DFT results

r2SCAN run on CeO₄Rb₂Sr (space group P2/m) finished: occupation n_2p per O atom = 5.0, mean energy of the filled oxygen 2p states measured from the valence band edge = -1.05 eV
r2SCAN+rVV10 run on Ba2ScAlTe5 (space group Cmc21) finished: occupation n_5p per Ba atom = 6.0, mean energy of the filled barium 5p states measured from the valence band edge = -12.98 eV, occupation n_3d per Sc atom = 1.6, mean energy of the filled scandium 3d states measured from the valence band edge = -1.85 eV, occupation n_3p per Al atom = 1.9, occupation n_5s per Te atom = 1.8
r2SCAN run on Co₂ZnZr (space group Fm-3m) finished: occupation n_4d per Zr atom = 3.5, barycentre of the filled part of the Zr 4d band referenced to the Fermi energy = -2.19 eV, occupation n_3d per Co atom = 7.9, barycentre of the filled part of the Co 3d band referenced to the Fermi energy = -1.74 eV, occupation n_3d per Zn atom = 9.9, barycentre of the filled part of the Zn 3d band referenced to the Fermi energy = -6.87 eV
r2SCAN run on Rh₆Ti₅Zn (space group Immm) finished: occupation n_3d per Ti atom = 2.8, barycentre of the filled part of the Ti 3d band referenced to the Fermi energy = -2.85 eV, occupation n_4d per Rh atom = 8.3, barycentre of the filled part of the Rh 4d band referenced to the Fermi energy = -3.47 eV, occupation n_3d per Zn atom = 10, barycentre of the filled part of the Zn 3d band referenced to the Fermi energy = -7.47 eV
r2SCAN+rVV10 run on AlIPo (space group P2₁/c) finished: occupation n_3p per Al atom = 1.8, occupation n_6p per Po atom = 4.2, mean energy of the filled polonium 6p states measured from the valence band edge = -1.89 eV, occupation n_5p per I atom = 5.3, mean energy of the filled iodine 5p states measured from the valence band edge = -1.76 eV
r2SCAN run on GaNbPd (space group P6₃/mmc) finished: occupation n_4d per Nb atom = 4.2, barycentre of the filled part of the Nb 4d band referenced to the Fermi energy = -2.55 eV, occupation n_4d per Pd atom = 9.1, barycentre of the filled part of the Pd 4d band referenced to the Fermi energy = -4.08 eV, occupation n_4s per Ga atom = 1.1, barycentre of the filled part of the Ga 4s band referenced to the Fermi energy = -7.35 eV
r2SCAN run on BaO₈P₂Sn (space group P-3) finished: occupation n_5p per Ba atom = 6.0, mean energy of the filled barium 5p states measured from the valence band edge = -10.17 eV, occupation n_5s per Sn atom = 0.6, mean energy of the filled tin 5s states measured from the valence band edge = -8.25 eV, occupation n_5p per Sn atom = 0.9, mean energy of the filled tin 5p states measured from the valence band edge = -5.82 eV
r2SCAN run on AgNTi₂Zr (space group P4/mmm) finished: occupation n_2p per N atom = 4.2, barycentre of the filled part of the N 2p band referenced to the Fermi energy = -5.18 eV
r2SCAN+rVV10 run on Tl2BaGeBr6 (space group P21/c) finished: occupation n_6s per Tl atom = 2.0, mean energy of the filled thallium 6s states measured from the valence band edge = -3.62 eV, occupation n_6p per Tl atom = 0.8, occupation n_5p per Ba atom = 6.0, mean energy of the filled barium 5p states measured from the valence band edge = -11.92 eV, occupation n_4s per Ge atom = 2.0
r2SCAN run on CGaNb₂ (space group R-3m) finished: occupation n_4d per Nb atom = 4.1, barycentre of the filled part of the Nb 4d band referenced to the Fermi energy = -3.39 eV, occupation n_4s per Ga atom = 1.1, barycentre of the filled part of the Ga 4s band referenced to the Fermi energy = -6.66 eV, occupation n_4p per Ga atom = 2.1, barycentre of the filled part of the Ga 4p band referenced to the Fermi energy = -3.13 eV
r2SCAN run on MgAl2SnO6 (space group R3) finished: occupation n_2p per O atom = 5.2, mean energy of the filled oxygen 2p states measured from the valence band edge = -2.17 eV
r2SCAN run on GeRu₄Ta₃ (space group Pmmm) finished: occupation n_4p per Ge atom = 2.8, barycentre of the filled part of the Ge 4p band referenced to the Fermi energy = -4.83 eV
r2SCAN run on AlBiPd₆ (space group P4/mmm) finished: occupation n_4d per Pd atom = 9.3, barycentre of the filled part of the Pd 4d band referenced to the Fermi energy = -2.76 eV, occupation n_3p per Al atom = 1.9, barycentre of the filled part of the Al 3p band referenced to the Fermi energy = -3.96 eV, occupation n_6s per Bi atom = 1.7, barycentre of the filled part of the Bi 6s band referenced to the Fermi energy = -11.22 eV
r2SCAN+rVV10 run on BiInSn2S5 (space group Cmc21) finished: occupation n_5s per Sn atom = 1.9, mean energy of the filled tin 5s states measured from the valence band edge = -5.37 eV, occupation n_5p per Sn atom = 1.6, occupation n_3p per S atom = 4.6, mean energy of the filled sulfur 3p states measured from the valence band edge = -2.75 eV
r2SCAN+rVV10 run on AsBaFSe₂ (space group P-1) finished: occupation n_4p per Se atom = 4.6, mean energy of the filled selenium 4p states measured from the valence band edge = -1.74 eV, occupation n_2p per F atom = 5.8, mean energy of the filled fluorine 2p states measured from the valence band edge = -4.11 eV
r2SCAN+U run on CrF₆Mg (space group R-3) finished: occupation n_3d per Cr atom = 3.6, mean energy of the filled chromium 3d states measured from the valence band edge = -3.32 eV, occupation n_2p per F atom = 5.6, mean energy of the filled fluorine 2p states measured from the valence band edge = -3.04 eV
r2SCAN+rVV10 run on NaPa₂Te₆Tl₃ (space group C2/m) finished: occupation n_5s per Te atom = 1.7, mean energy of the filled tellurium 5s states measured from the valence band edge = -10.81 eV, occupation n_5p per Te atom = 4.4, mean energy of the filled tellurium 5p states measured from the valence band edge = -2.31 eV
r2SCAN run on Na2BaThF8 (space group C2) finished: occupation n_2p per F atom = 5.6, mean energy of the filled fluorine 2p states measured from the valence band edge = -0.95 eV
r2SCAN run on LiAgZrF6 (space group P-31c) finished: occupation n_4d per Ag atom = 10, mean energy of the filled silver 4d states measured from the valence band edge = -0.53 eV, occupation n_4d per Zr atom = 1.5, mean energy of the filled zirconium 4d states measured from the valence band edge = -5.20 eV, occupation n_2p per F atom = 5.6, mean energy of the filled fluorine 2p states measured from the valence band edge = -4.12 eV
r2SCAN run on Mg3Ga8Al3 (space group Immm) finished: occupation n_4s per Ga atom = 1.2, barycentre of the filled part of the Ga 4s band referenced to the Fermi energy = -6.37 eV, occupation n_4p per Ga atom = 2.3, barycentre of the filled part of the Ga 4p band referenced to the Fermi energy = -3.87 eV, occupation n_3p per Al atom = 2.2, barycentre of the filled part of the Al 3p band referenced to the Fermi energy = -4.53 eV
r2SCAN run on CrAu3 (space group Pmmn) finished: occupation n_3d per Cr atom = 5.0, barycentre of the filled part of the Cr 3d band referenced to the Fermi energy = -1.57 eV, occupation n_5d per Au atom = 9.7, barycentre of the filled part of the Au 5d band referenced to the Fermi energy = -4.59 eV
r2SCAN+rVV10 run on CeTe (space group Fm-3m) finished: occupation n_5d per Ce atom = 2.1, occupation n_4f per Ce atom = 1.3, barycentre of the filled part of the Ce 4f band referenced to the Fermi energy = -0.62 eV, occupation n_5s per Te atom = 1.6, barycentre of the filled part of the Te 5s band referenced to the Fermi energy = -12.26 eV, occupation n_5p per Te atom = 4.4
r2SCAN+rVV10 run on I₆In₂NaRb (space group R3) finished: occupation n_4p per Rb atom = 6.0, mean energy of the filled rubidium 4p states measured from the valence band edge = -10.83 eV, occupation n_5s per In atom = 1.5, mean energy of the filled indium 5s states measured from the valence band edge = -4.05 eV, occupation n_5p per In atom = 1.4, occupation n_5p per I atom = 5.4
r2SCAN+rVV10 run on H₈N₃O₂P (space group P2₁/c) finished: occupation n_3p per P atom = 1.2, mean energy of the filled phosphorus 3p states measured from the valence band edge = -5.39 eV, occupation n_2p per O atom = 5.0, mean energy of the filled oxygen 2p states measured from the valence band edge = -2.40 eV, occupation n_2p per N atom = 4.4, mean energy of the filled nitrogen 2p states measured from the valence band edge = -4.97 eV
r2SCAN+rVV10 run on Cl₇Cs₂Cu (space group I4/mmm) finished: occupation n_5p per Cs atom = 6.0, mean energy of the filled cesium 5p states measured from the valence band edge = -6.10 eV, occupation n_3d per Cu atom = 9.3, mean energy of the filled copper 3d states measured from the valence band edge = -2.64 eV, occupation n_3p per Cl atom = 5.4, mean energy of the filled chlorine 3p states measured from the valence band edge = -1.68 eV
r2SCAN+U run on CrO₆W₂ (space group P3) finished: occupation n_3d per Cr atom = 4.1, mean energy of the filled chromium 3d states measured from the valence band edge = -3.44 eV, occupation n_5d per W atom = 3.4, mean energy of the filled tungsten 5d states measured from the valence band edge = -4.86 eV, occupation n_2p per O atom = 4.9, mean energy of the filled oxygen 2p states measured from the valence band edge = -5.11 eV
r2SCAN run on F₄InLi (space group Pbcn) finished: occupation n_5s per In atom = 0.4, mean energy of the filled indium 5s states measured from the valence band edge = -4.17 eV, occupation n_5p per In atom = 0.5, mean energy of the filled indium 5p states measured from the valence band edge = -2.53 eV, occupation n_2p per F atom = 5.7, mean energy of the filled fluorine 2p states measured from the valence band edge = -1.42 eV
r2SCAN run on GeLi₂O₄Pb (space group Pmn2₁) finished: occupation n_6s per Pb atom = 1.7, mean energy of the filled lead 6s states measured from the valence band edge = -5.65 eV, occupation n_6p per Pb atom = 1.0, mean energy of the filled lead 6p states measured from the valence band edge = -3.00 eV, occupation n_4s per Ge atom = 0.5, mean energy of the filled germanium 4s states measured from the valence band edge = -7.05 eV
r2SCAN+U run on B₂MnO₆Si (space group R-3) finished: occupation n_3d per Mn atom = 5.2, mean energy of the filled manganese 3d states measured from the valence band edge = -1.95 eV, occupation n_3p per Si atom = 1.0, mean energy of the filled silicon 3p states measured from the valence band edge = -6.97 eV, occupation n_2p per B atom = 1.0, mean energy of the filled boron 2p states measured from the valence band edge = -5.94 eV
r2SCAN run on Al₃Co₄Ti (space group I4/mmm) finished: occupation n_3d per Ti atom = 2.9, barycentre of the filled part of the Ti 3d band referenced to the Fermi energy = -2.58 eV, occupation n_3d per Co atom = 8.0, barycentre of the filled part of the Co 3d band referenced to the Fermi energy = -2.16 eV, occupation n_3p per Al atom = 2.4, barycentre of the filled part of the Al 3p band referenced to the Fermi energy = -4.05 eV
r2SCAN run on Sc3Ni11Ge4 (space group P63/mmc) finished: occupation n_3d per Sc atom = 1.9, barycentre of the filled part of the Sc 3d band referenced to the Fermi energy = -2.35 eV, occupation n_3d per Ni atom = 8.9, barycentre of the filled part of the Ni 3d band referenced to the Fermi energy = -1.99 eV, occupation n_4s per Ge atom = 1.4, barycentre of the filled part of the Ge 4s band referenced to the Fermi energy = -9.78 eV
r2SCAN run on scheelite-type IKO₄ finished: occupation n_3p per K atom = 6.0, mean energy of the filled potassium 3p states measured from the valence band edge = -9.92 eV, occupation n_5p per I atom = 1.6, mean energy of the filled iodine 5p states measured from the valence band edge = -4.49 eV, occupation n_2p per O atom = 4.9, mean energy of the filled oxygen 2p states measured from the valence band edge = -1.41 eV